1. tetragonal HoNiIn5 (100) (P4/mmm), nonmagnetic calculation: r2SCAN+rVV10 surface energy 1.02 J/m²
2. rhombohedral Zr2Mo2C3 (10-17) (R-3m): r2SCAN surface energy 1.55 J/m²